SiHI3* dissociation to SiHI2* + I* over the hexagonal MoSi2(10-11) surface with Si termination by harmonic transition-state theory on r²SCAN+rVV10//rev-vdW-DF2 (remark: the same calculation in rev-vdW-DF2 missed its lab check on barriers; the saddle is mainly another motion than the bond's breaking; further bonds break past the saddle) => log10 k_f(200 °C) in s⁻¹ 11.4, log10 k_f(300 °C) in s⁻¹ 11.7, log10 k_f(400 °C) in s⁻¹ 11.9, log10 γ at 300 °C, γ = reaction probability per gas-surface collision -0.3
the reaction MoO2(acac)2* + H* → MoO2(acac)* + Hacac* on Mo(110), Hacac: acetylacetone (enol), acac: acetylacetonate by harmonic transition-state theory on r²SCAN+rVV10//rev-vdW-DF2 (remark: the same calculation in rev-vdW-DF2 missed its lab check on barriers; the saddle is only one stage's, and another may be higher; DFT didn't follow the whole path) => log10(k_f/s⁻¹) at 200 °C, per site at unit coverages -6.4, log10(k_f/s⁻¹) at 300 °C, per site at unit coverages -3.0, log10(k_f/s⁻¹) at 400 °C, per site at unit coverages -0.6, log10(k_rev/s⁻¹) at 300 °C, per site at unit coverages -4.2
dissociation of adsorbed N2H4 into 2 adsorbed NH2 on Ru(0001) by harmonic transition-state theory on optB88-vdW//rev-vdW-DF2 (remark: the same calculation in rev-vdW-DF2 missed its lab check on barriers) => log10 k_f(200 °C) in s⁻¹ 11.0, log10 k_f(300 °C) in s⁻¹ 11.4, log10 k_f(400 °C) in s⁻¹ 11.7, log10(k_rev/s⁻¹) at 300 °C, per site at unit coverages -4.0, log10 γ at 300 °C, γ = reaction probability per gas-surface collision 0.0
elementary step TiBr4* + SiCl3* → TiBr3* + SiBrCl3* on Si-terminated C54-TiSi2(111) by harmonic transition-state theory on RPBE//rev-vdW-DF2 (remark: close to its periodic image, so may depend on the cell's size; further bonds break past the saddle) => log10(k_f/s⁻¹) at 200 °C, per site at unit coverages -6.6, log10(k_f/s⁻¹) at 300 °C, per site at unit coverages -3.3, log10(k_f/s⁻¹) at 400 °C, per site at unit coverages -0.9, log10(k_rev/s⁻¹) at 300 °C, per site at unit coverages -2.0
dissociation of adsorbed cyclo[C(CH2CH3)CH2CH2CH2CH] into cyclo[C(CH2CH3)CH2CH2CHCH]* and H* on Al/Co-terminated CoAl(110) by harmonic transition-state theory on r²SCAN+rVV10//rev-vdW-DF2 (remark: the same calculation in rev-vdW-DF2 missed its lab check on barriers; the slab's lower magnetic state isn't used) => log10 k_f(200 °C) in s⁻¹ 11.9, log10 k_f(300 °C) in s⁻¹ 12.1, log10 k_f(400 °C) in s⁻¹ 12.2, log10(k_rev/s⁻¹) at 300 °C, per site at unit coverages 6.3, log10 γ at 300 °C, γ = reaction probability per gas-surface collision 0.0
bond-breaking step that turns adsorbed Ti(NH2)F4 into adsorbed Ti(NH)F4 plus hydrogen adatom on N/Ti-terminated TiN(100) by harmonic transition-state theory on optB88-vdW//rev-vdW-DF2 (remark: the same calculation in rev-vdW-DF2 missed its lab check on barriers) => log10 k_f(200 °C) in s⁻¹ -0.1, log10 k_f(300 °C) in s⁻¹ 2.1, log10 k_f(400 °C) in s⁻¹ 3.7, log10(k_rev/s⁻¹) at 300 °C, per site at unit coverages 7.0
dissociation of adsorbed CH3CH(CH2)NC into adsorbed CH3C(CH2)NC and H on Ni(111) by harmonic transition-state theory on r²SCAN+rVV10//rev-vdW-DF2 (remark: the same calculation in rev-vdW-DF2 missed its lab check on barriers) => log10 k_f(200 °C) in s⁻¹ 10.1, log10 k_f(300 °C) in s⁻¹ 10.5, log10 k_f(400 °C) in s⁻¹ 10.8, log10(k_rev/s⁻¹) at 300 °C, per site at unit coverages 6.0
CH3NH2(a) → CH3NH(a) + H(a) on the Al-terminated (110) face of Al3Ta by harmonic transition-state theory on optB88-vdW//rev-vdW-DF2 (remark: the same calculation in rev-vdW-DF2 missed its lab check on barriers) => log10 k_f(200 °C) in s⁻¹ 2.8, log10 k_f(300 °C) in s⁻¹ 4.7, log10 k_f(400 °C) in s⁻¹ 6.0, log10 γ at 300 °C, γ = reaction probability per gas-surface collision -2.8